Computed values

[vdW-DF2] CdZn3O4 in P-4m2 (remark: without LO-TO splitting): top optical phonon = 484 cm-1